DFT results

Q: What does RPA@PBEsol give for tetragonal Co2 Mn1 Ni1 (P4/mmm, tetragonal) (remark: not the ground state; doubtful: it includes the strain energy of another functional's geometry)?
A: The ΔH_f is 0.16 eV per atom.

Task: estimate the r2SCAN result for tetragonal Li1 O4 Sc1 Zn2 (I-42m, tetragonal).
Answer: volume 12.0 Å3/atom

Q: What does B3PW91 give for orthorhombic ordered In0.25Al0.75P0.5Sb0.5 (Cmm2, orthorhombic)?
A: The volume is 26.0 Å3/atom.

Experimentally, YN (Fm-3m) has a band gap of 1.5 eV.
Q: What does HSE06 give for rock-salt yttrium nitride?
A: The calculated electronic band gap is 1.08 eV.

Task: estimate the r2SCAN result for monoclinic Al4 Cu1 Ru1 (C2/m, monoclinic) (uniaxial strain ε = -3% along [100]).
Answer: DOS near E_F (about ±0.2 eV) 0.188 states/eV per atom, strain energy per atom 9.227 meV per atom and uniaxial tensile stress (negative in compression) -7.086 GPa

Task: estimate the HSE06 result for orthorhombic B1 Ga1 O4 Pb1 (Pnma, orthorhombic).
Answer: calculated electronic band gap 4.30 eV

Q: What does PBEsol give for tetragonal Cd1 Ge1 Rb2 Te4 (I-42m, tetragonal) (lattice parameters set to Cs2CdGeTe4 values)?
A: The directional harmonic mean hole mass ⟨1/m_h*⟩⁻¹ is 0.751 m_0.

Q: What does PBEsol give for monoclinic Co1 Ir2 Si4 (C2/m, monoclinic)?
A: The total magnetic moment per atom is 0.05 Bohr magnetons per atom.